Calculated properties

hybrid DFT (HSE06) predicts that ZrNi6Si4 (space group P-6m2) has a formation energy of -0.71 eV/atom.
SevenNet-0+D3(BJ) (machine-learned potential) predicts that ScGaO3 (space group C2/m) has a formation energy of -2.56 eV/atom.
DFT (LDA) gives Sc3N2 (space group R-3m) a formation energy of -1.94 eV/atom.
DFT (r2SCAN) predicts that HfTiCSb (space group P-6m2) has a formation energy of -0.81 eV/atom.
DFT (r2SCAN) gives BeZn5S4Te2 (space group P3m1) a formation energy of -0.79 eV/atom.
PET-OMAD-S (machine-learned potential) predicts that GaGeSb (space group R-3m) has a formation energy of 0.00 eV/atom.
r2SCAN+rVV10+SOC gives ordered K1.5Na0.5ZnSe2 (space group Cm) a formation energy of -1.18 eV/atom.
MS2 predicts that GaAl3As3Sb (space group P3m1) has a formation energy of -0.40 eV/atom.
DFT (LDA) gives HfSi3C4 (space group P-4m2) (remark: doubtful: it includes the strain energy of another functional's geometry) a formation energy of -0.07 eV/atom.
r2SCAN+rVV10 gives TaNi6Ga (space group P4/mmm) a formation energy of -0.35 eV/atom.
r2SCAN+SOC gives ordered AgIn0.5Ga0.5Se2 (space group I-42m) a formation energy of -0.52 eV/atom.
hybrid DFT (HSE06) predicts that PtNiSi (space group P3m1) has a formation energy of -0.62 eV/atom.
DFT-PBEsol predicts that NaLiZnSeS (space group Cm) has a formation energy of -1.03 eV/atom.
PET-MAD-S 1.6 (machine-learned potential) predicts that TiVC (space group I-42d) has a formation energy of -0.67 eV/atom.
PET-OMAD-S (machine-learned potential) predicts that Ti6PtAg (space group Pm-3) has a formation energy of -0.34 eV/atom.
PET-OMAD-S (machine-learned potential) predicts that Ti5Cu3 (space group Im-3m) has a formation energy of 0.00 eV/atom.
DFT (LDA) predicts that ordered KAgSe0.5Te0.5 (space group P-6m2) has a formation energy of -0.63 eV/atom.
DFT (r2SCAN) predicts that Li2CdSiSe3Te (space group Cm) has a formation energy of -0.87 eV/atom.
vdW-DF-cx gives Ba2SrZn3O6 (space group C2) a formation energy of -2.31 eV/atom.
optB86b-vdW gives GaAl2BP4 (space group R3m) (remark: doubtful: it includes the strain energy of another functional's geometry) a formation energy of -0.35 eV/atom.
PET-OMat-S (machine-learned potential) predicts that Ta2VRh (space group P4/mmm) has a formation energy of -0.31 eV/atom.
DFT (LDA) gives RbAgC2 (space group P4/mmm) a formation energy of 0.49 eV/atom.
hybrid DFT (HSE06) gives ordered Hg0.75Cd0.25S0.25Se0.75 (space group R3m) (remark: doubtful: it includes the strain energy of another functional's geometry) a formation energy of -0.21 eV/atom.
DFT (LDA) predicts that ordered MgZn0.75Hg0.25As (space group P1) (remark: doubtful: it includes the strain energy of another functional's geometry) has a formation energy of -0.27 eV/atom.